Simulation summary

LaPO4 (space group #14), neutral missing La atom, 24-site supercell / DFT (LDA) / total magnetic moment per cell: 3 μ_B / largest on-site spin moment: 0.381 μ_B
In2Ti2O7 (space group #12), H dopant on an O site (2-fold site), 1 out of 21 / vdW-DF / total magnetic moment per cell: 0.995 μ_B / largest on-site spin moment: 0.317 μ_B
LaLuAl2O6 (space group #44), neutral missing La atom, 40-site supercell / DFT (r2SCAN) / total magnetic moment per cell: 3 μ_B / largest on-site spin moment: 0.629 μ_B
M'-YTaO4 (space group P2/c), Sr substituting for Y, 1 in 4 / AM05 (remark: doubtful: the moment doesn't fit the electron count, so bands are partly filled on this k-mesh) / total magnetic moment per cell: 0.669 μ_B / largest on-site spin moment: 0.066 μ_B
Hf2FeIn (space group #123), Co dopant on a Fe site, Co doping level: 25% / DFT (PBEsol) (remark: doubtful) / total magnetic moment per cell: 1.285 μ_B
CoNi4Cu3 (space group #156), Ag dopant on a Cu site (next to 3 Co and 9 Cu), Ag doping level: 16.7% / TASK (remark: doubtful: differences from other cells or methods may come from unequal k-meshes, smearings or other settings) / total magnetic moment per cell: 8.814 μ_B
ZnTe (space group #216), As dopant on a Zn site, 1 out of 27 / r2SCAN+rVV10 (remark: doubtful: the moment doesn't fit the electron count, so bands are partly filled on this k-mesh) / total magnetic moment per cell: 0.758 μ_B / largest on-site spin moment: 0.249 μ_B
Rb2O (space group #166), neutral H interstitial, 24-site supercell / DFT (r2SCAN) (remark: doubtful: the moment doesn't fit the electron count, so bands are partly filled on this k-mesh) / total magnetic moment per cell: 0.778 μ_B / largest on-site spin moment: 0.008 μ_B
InAl5Sb6 (space group #156), Pb dopant on an In site, 1 out of 4 / DFT (r2SCAN) (remark: doubtful: the moment doesn't fit the electron count, so bands are partly filled on this k-mesh) / total magnetic moment per cell: 0.561 μ_B / largest on-site spin moment: 0.085 μ_B
Ca2SnO4 (space group #55), Cd dopant on a Sn site, 1 out of 4 / WC (remark: doubtful: the moment doesn't fit the electron count, so bands are partly filled on this k-mesh) / total magnetic moment per cell: 1.507 μ_B / largest on-site spin moment: 0.217 μ_B
α-BiFeO3, Cu dopant on a Fe site, 1 out of 8 / DFT (r2SCAN) / total magnetic moment per cell: 3 μ_B / largest on-site spin moment: 3.877 μ_B
IrCoPt (space group #107), Mn dopant on an Ir site, 1 out of 18 / r2SCAN+rVV10 (remark: doubtful) / total magnetic moment per cell: 2.791 μ_B
HfSn2GeO8 (space group #65), neutral missing Sn atom, 24-site supercell / DFT (LDA) (remark: doubtful: the moment doesn't fit the electron count, so bands are partly filled on this k-mesh) / total magnetic moment per cell: 2.105 μ_B / largest on-site spin moment: 0.701 μ_B
IrS2O8 (space group #12), N dopant on an O site (site 1 of 3), 1 out of 24 / AK13 / total magnetic moment per cell: 4 μ_B / largest on-site spin moment: 0.853 μ_B
TaS2 (space group #166), Mn dopant on a Ta site, 1 out of 8 / TM (remark: doubtful) / total magnetic moment per cell: 4.117 μ_B
high-pressure δ-V2O5, Co dopant on a vanadium site, 1 out of 8 / DFT (PBEsol) / total magnetic moment per cell: 2 μ_B / largest on-site spin moment: 0.900 μ_B
Ga3Al2As3Sb2 (space group #44), neutral native As interstitial, 30-site supercell / DFT (PBEsol) (remark: doubtful) / total magnetic moment per cell: 0.262 μ_B / largest on-site spin moment: 0.034 μ_B
Rb2ReFCl5 (space group #107), neutral missing F atom, 36-site supercell / DFT (PBEsol) / total magnetic moment per cell: 12.97 μ_B
GaAl5P6 (space group #146), Ni dopant on an Al site (site 2 of 3), 1 out of 20 / PBEsol+SOC (remark: doubtful: the moment doesn't fit the electron count, so bands are partly filled on this k-mesh) / total magnetic moment per cell: 2.6 μ_B / largest on-site spin moment: 1.047 μ_B / largest absolute orbital contribution to an atom's magnetic moment: 0.088 μ_B
LiCd2GaS4 (space group #121), neutral missing Ga atom, 32-site supercell / DFT (PBEsol) (remark: doubtful: the moment doesn't fit the electron count, so bands are partly filled on this k-mesh) / total magnetic moment per cell: 2.295 μ_B / largest on-site spin moment: 0.269 μ_B
Ta2NbO6 (space group P42/mnm), Fe substituting for Nb, 1 in 4 / HISS / total magnetic moment per cell: 3 μ_B / largest on-site spin moment: 3.654 μ_B
SrPb3Ti4O12 (space group #38), In dopant on a Pb site (site 1 of 3), 1 out of 6 / v2-sregTM / total magnetic moment per cell: 0.997 μ_B / largest on-site spin moment: 0.429 μ_B
Cd3Zn3S4Te2 (space group #156), Sb dopant on a Te site (site 2 of 2), 1 out of 8 / DFT (PBEsol) (remark: doubtful: the moment doesn't fit the electron count, so bands are partly filled on this k-mesh) / total magnetic moment per cell: 0.556 μ_B / largest on-site spin moment: 0.124 μ_B
GdSnO (space group #129), Cl dopant on an O site, 1 out of 8 / hybrid DFT (HSE06) (remark: doubtful) / total magnetic moment per cell: 56.01 μ_B